Calculated properties

pre-reaction complex of Ni(acac)2 with CH₃CH(CH₃)OH in the gas-phase protolysis giving Ni(CH₃CH(CH₃)O)(acac) and Hacac, triplet; Hacac: acetylacetone (enol), acac: acetylacetonate; ωB97X-V; net Hirshfeld charge on the first reactant moiety -0.13 e; net spin population on the first reactant fragment 1.97